| Formula | Symmetry | System | Functional | Result |
|---|---|---|---|---|
| TiTeO3F2 | P2_1/m, No. 11 | - | r2SCAN+rVV10 | mean Ti Bader volume 6.7 Å^3; mean Te Bader volume 16.9 Å^3; mean O Bader volume 14.4 Å^3; mean F Bader volume 14.4 Å^3 |
| BaAl2H8 | R-3m | - | r2SCAN | barium electric field gradient (Vzz) -2.02 ×10²¹ V/m²; Ba quadrupolar asymmetry parameter ηQ 0.00; Ba quadrupolar coupling constant CQ (absolute value) 11.5 MHz; highest nuclear quadrupole resonance frequency of barium 5.77 MHz; aluminum electric field gradient (Vzz) -0.61 ×10²¹ V/m²; Al quadrupolar asymmetry parameter ηQ 0.00 |
| Sr4CaNb3O12 | Im-3m, No. 229 | - | r2SCAN | unscreened plasma energy of the conduction electrons 2.13 eV; lowest-energy plasmon 1.03 eV; width of the transparency window above the plasmon 3.26 eV; fraction of incident sunlight absorbed by an opaque specimen 81 %; luminous transmittance of a 10 nm thick film 97 %; interband ε2 averaged over 800–2500 nm 0.10 |
| C8H18Cu2I2N2 | P21/c | - | r2SCAN+rVV10 | Pugh ratio (K/G) 2.78; longitudinal acoustic velocity 2.56 km s⁻¹; shear wave velocity 1.26 km s⁻¹; average elastic wave velocity vm 1.42 km s⁻¹; θD 192 K; minimum phonon thermal conductivity 0.59 W/m-K |
| CsBiSnBr6 | P312, No. 149 | - | r2SCAN+rVV10 | Cs 5p orbital occupancy per atom 6.0; barycentre of the filled part of the Cs 5p band referenced to the valence band edge Ev -7.35 eV; Bi 6s orbital occupancy per atom 2.0; barycentre of the filled part of the Bi 6s band referenced to the valence band edge Ev -9.95 eV; Bi 6p orbital occupancy per atom 2.0; Sn 5s orbital occupancy per atom 2.0 |
| Ca3Rh2Si4 | C2/m, No. 12 | - | r2SCAN | (ρλ)_max (worst transport axis) 55.9 ×10⁻¹⁶ Ω m² |
| RbUTaO6 | Imma, No. 74 | - | r2SCAN | c-axis hole mass mh,c 2.1 m0; mh* along b 2.4 m0; hole eff. mass (a direction) 3.8 m0 |
| CaIr2Zn4 | I4/mmm, No. 139 | - | r2SCAN | reflectance (λ = 450 nm) 36 %; reflectance (λ = 550 nm) 48 %; reflectance (λ = 633 nm) 55 %; reflectance (λ = 650 nm) 56 % |
| LaNi5P2 | Immm | - | r2SCAN | Im ε_inter at ħω = 3 eV 11; Im ε_inter at ħω = 5 eV 7.3 |
| Cs2MnSn3O8 | R3m, No. 160 | 119Sn Mössbauer resonance | r2SCAN | chemical isomer shift of tin relative to SnO2 or CaSnO3 0.30 mm/s; tin quadrupole splitting Δ -1.02 mm/s; tin electric field gradient (Vzz) 12.3 ×10²¹ V/m²; Sn quadrupolar asymmetry parameter ηQ 0.02 |
| Na4Sr3P4 | Immm | - | r2SCAN shifted to the HSE06 gap | a-axis refractive index at 589 nm 2.87; refractive index nb at 589 nm 3.06; real part of the refractive index for E ∥ c at 589 nm 2.90 |
| Ca2MgCr2O8·2H2O | P-1, No. 2 | - | r2SCAN+U | me* at 11° from [011] 4.3 m0; me* at 4° from [110] 9.3 m0; me* at 16° from [1−11] 43 m0 |
| TmAgSn | P-62m, No. 189 | - | r2SCAN | dip position in the reflection spectrum 630 nm; dip reflectance 48 % |
| HfZrSb | Pnma, No. 62 | - | r2SCAN | formation energy per atom -0.65 eV per atom |
| MgMn2Au8 | C2/m, No. 12 | - | r2SCAN | magnetic moment per atom 0.00 Bohr magnetons per atom |
| Rb3Pb4F12 | Im-3 | - | r2SCAN | magnetic moment per atom 0.00 Bohr magnetons per atom |
| Gd4Zr3O12 | P-1, No. 2 | - | r2SCAN | mean atoms-in-molecules (AIM) charge on Gd 2.15 e; mean atoms-in-molecules (AIM) charge on Zr 2.66 e; mean atoms-in-molecules (AIM) charge on O -1.38 e |
| FePt8Zn2 | C2/m, No. 12 | - | r2SCAN | magnetic moment per atom 0.40 Bohr magnetons per atom |
| Li2Sm2Ge3 | Cmcm | - | r2SCAN | Sm 5d orbital occupancy per atom 2.2; band center ε_5d − EF of occupied Sm states -2.32 eV; Ge 4s orbital occupancy per atom 1.4; band center ε_4s − EF of occupied Ge states -8.58 eV; Ge 4p orbital occupancy per atom 3.1; band center ε_4p − EF of occupied Ge states -2.46 eV |
| Cu2GaS3 | Imm2 | - | r2SCAN | copper electric field gradient (Vzz) -1.48 ×10²¹ V/m²; Cu quadrupolar asymmetry parameter ηQ 0.42; Cu quadrupolar coupling constant CQ (absolute value) 7.88 MHz; highest nuclear quadrupole resonance frequency of copper 4.06 MHz; gallium electric field gradient (Vzz) -2.61 ×10²¹ V/m²; Ga quadrupolar asymmetry parameter ηQ 0.66 |
| Ba3MgTaNbO9 | P3m1, No. 156 | - | r2SCAN | me* (∥ ab) 0.96 m0; electron mass parallel to the c-axis 1.4 m0 |
| titanium nitride fluoride | P4/nmm, No. 129 | - | r2SCAN | me* (∥ ab) 0.26 m0 |
| Rb2PbUSe4 | P2/m, No. 10 | - | r2SCAN+rVV10 | magnetic moment per atom 0.00 Bohr magnetons per atom |
| BaMgSnSb2 | Cmc2_1, No. 36 | - | r2SCAN+rVV10 | Ba 5p orbital occupancy per atom 6.0; band center ε_5p − EF of occupied Ba states -14.26 eV; Sn 5s orbital occupancy per atom 1.8; band center ε_5s − EF of occupied Sn states -6.75 eV; Sn 5p orbital occupancy per atom 2.3; Sb 5s orbital occupancy per atom 1.8 |
| Zr5Ir2Bi2 | Cmce, No. 64 | - | r2SCAN | orbital-resolved DOS at EF for Zr 4d (eV⁻¹ per Zr atom) 0.96; orbital-resolved DOS at EF for Ir 5d (eV⁻¹ per Ir atom) 0.31; orbital-resolved DOS at EF for Bi 6s (eV⁻¹ per Bi atom) 0.021; orbital-resolved DOS at EF for Bi 6p (eV⁻¹ per Bi atom) 0.31 |
| TlMoHBr6 | C2 | - | r2SCAN+U+rVV10 shifted to the HSE06 gap | RI (long-wavelength limit) 2.30; electronic contribution to the dielectric constant 5.28; refractive index at a wavelength of 589 nm 1.75; birefringence Δn at long wavelengths 0.127; birefringence at 589 nm 1.151; direct absorption edge (α = 1 μm⁻¹) 1.17 eV |
| LaMgAg2 | P6_3/mmc, No. 194 | - | r2SCAN | elastic shear modulus 22.5 GPa; Young's modulus (Y) 60.0 GPa; Poisson coefficient 0.33; D_calc 6.53 g cm⁻³; hydrostatic bulk modulus 60.2 GPa; universal elastic anisotropy index 0.06 |
| MnF5 | P2_1, No. 4 | - | r2SCAN+U+rVV10 | elastic shear modulus 11.4 GPa; Young's modulus (Y) 27.4 GPa; Poisson coefficient 0.20; D_calc 3.39 g cm⁻³; hydrostatic bulk modulus 14.9 GPa; universal elastic anisotropy index 0.74 |
| HfMnRh4Zn2 | P4/mmm, No. 123 | - | r2SCAN | (ρλ)_max (worst transport axis) 21.4 ×10⁻¹⁶ Ω m² |
| LaAg4Al8 | I4/mmm, No. 139 | - | r2SCAN | Im ε_inter at ħω = 0.5 eV 90; Im ε_inter at ħω = 0.75 eV 57; Im ε_inter at ħω = 1 eV 53; Im ε_inter at ħω = 1.25 eV 44; Im ε_inter at ħω = 1.5 eV 39; Im ε_inter at ħω = 2 eV 31 |
| Cu7Ag | C2/m | - | r2SCAN | stiffness coefficient c44 34.8 GPa; stiffness coefficient c55 71.4 GPa; stiffness coefficient c66 80.4 GPa; stiffness coefficient c15 -29.6 GPa; stiffness coefficient c25 10.2 GPa; stiffness coefficient c35 19.1 GPa |
| ZrNi2Ga3 | P6/mmm | - | r2SCAN | formation energy per atom -0.51 eV per atom |